First-principles data

At the r²SCAN ΔSCF level, a titanium–aluminum defect pair (Ti_Ga–Al_Ga) in monoclinic Ga2O3 (charge +1, on the Ga site with 6 O at 1.94 to 2.07 Å, atom: Ti with 6 O at 1.88 to 2.11 Å, part of the defect) (remark: such values missed their lab check, which had only other elements) shows an initial-state Ti 2p binding-energy shift with respect to the Ti_Ga defect with charge +1 of 0.02 eV.